First-principles data

compound & space group & method & result \\
\hline
orthorhombic Y2CuP & Amm2 & r²SCAN & resistivity–mean free path product along the worst axis 48.5 ×10⁻¹⁶ Ω m²; transport spin polarization P_t 18 % \\
ScPd7 & Fm-3m & r²SCAN & bulk modulus K 173 GPa \\
monoclinic C12H14CaN4O8 & C2/c & r²SCAN+rVV10 shifted to the HSE06 gap & refractive index at 589 nm for light polarized at 45° to a 1.63; refractive index n_b at 589 nm 1.66; 589 nm refractive index for polarization 22° off the c-axis 1.82 \\
cubic ScRhAgIn & F-43m & r²SCAN & Sc 3d PDOS at E_F (states/eV/Sc atom) 0.70; Rh 4d PDOS at E_F (states/eV/Rh atom) 0.61; Ag 4d PDOS at E_F (states/eV/Ag atom) 0.081; In 5s PDOS at E_F (states/eV/In atom) 0.054; In 5p PDOS at E_F (states/eV/In atom) 0.54 \\
monoclinic K2CdSb2 & C2/m & r²SCAN+rVV10 & L* value 66; redness (a*) 1; CIE b* -7; chroma in the CIE L*a*b* colour space 7 \\
orthorhombic BaEuSi & Pnma & r²SCAN & formation energy per atom -0.51 eV atom⁻¹ \\
trigonal PrAlSi2 & P-3m1 & r²SCAN & distance between nearest silicon atoms 2.41 Å; d_NN(Al–Si) 2.50 Å; d_NN(Pr–Si) 3.11 Å \\
orthorhombic CrRhP & Pnma & r²SCAN & total magnetic moment per atom 0.00 Bohr magnetons per atom \\
SrCa14La & P4/mmm & r²SCAN & elastic tensor component C11 36.0 GPa; elastic tensor component C12 2.0 GPa; elastic tensor component C13 15.0 GPa; elastic tensor component C33 22.9 GPa; elastic tensor component C44 16.3 GPa; elastic tensor component C66 2.9 GPa \\
Ru4Ir3 & P63/m & r²SCAN & DOS at the Fermi level (SOC included) 0.79 per eV per atom; E_coh (SOC) 6.27 eV atom⁻¹ \\
tetragonal ZrNbIr6 & P4/mmm & r²SCAN & zz component of the Zr electric-field-gradient tensor in its principal axis system -0.11 ×10²¹ V/m²; asymmetry parameter of the electric field gradient at Zr 0.00; absolute value of the nuclear quadrupole coupling constant of zirconium 0.472 MHz; highest pure quadrupole resonance frequency of zirconium 0.142 MHz; zz component of the Nb electric-field-gradient tensor in its principal axis system 0.23 ×10²¹ V/m²; asymmetry parameter of the electric field gradient at Nb 0.00 \\
tetragonal KAc5S8 & I-4 & r²SCAN+rVV10 & d_NN(Ac–S) 2.99 Å; d_NN(K–S) 3.13 Å \\